Computed values

TaCoSe5 (Cmcm) by rVV10 => lowest optical-branch frequency at the BZ center (negative for an imaginary mode) 37.97 cm-1
SrPtSn₃ (No. 107) by DFT (PBEsol) => lowest optical-branch frequency at the BZ center (negative for an imaginary mode) 53.04 cm-1